DFT results

clean Cu(100), ordered monolayer of the phosphonic acid C6H7O3P (R-PO(OH)2 → RPO3H* + ½ H2, R = phenyl), molecular coverage 5.26 nm⁻², 2 per periodic cell by BEEF-vdW on rev-vdW-DF2 geometries (remark: this kind of calculation missed its lab check; such changes were mostly too negative; a proton has passed between the heads, so the equation gives their average form) => WF shift vs. uncoated substrate -1.50 eV